First-principles data

Crystal, Space group, Functional, Result
Cs2NaLaCl6, C2/m, r2SCAN + SOC, hole-band spin splitting 0.00 meV; valence-band spin-splitting constant 0.00 eV Å; spin splitting of the conduction band 0.00 meV; coefficient α of the linear-in-k spin splitting in the conduction band 0.00 eV Å
intermetallic Hf2Pt9Cu, P4/mmm, r2SCAN meta-GGA, stiffness matrix element C11 335 GPa; stiffness matrix element C12 194 GPa; stiffness matrix element C13 203 GPa; stiffness matrix element C33 328 GPa; stiffness matrix element C44 117 GPa; stiffness matrix element C66 106 GPa
intermetallic BaPd2Ga3, Cmcm, r2SCAN meta-GGA, hyperbolic bandwidth 0.00 eV; absorptive part ε2 of the interband dielectric function averaged from 800 to 2500 nm 33
EuSbBS4, Pnma, r2SCAN meta-GGA, abs(CQ) for Sb 376 MHz; frequency of the uppermost Sb NQR line 109 MHz; EFG tensor eigenvalue Vzz for B 2.45 ×10²¹ V/m²; asymmetry parameter η of the B EFG tensor 0.04; abs(CQ) for B 2.40 MHz; frequency of the uppermost B NQR line 1.20 MHz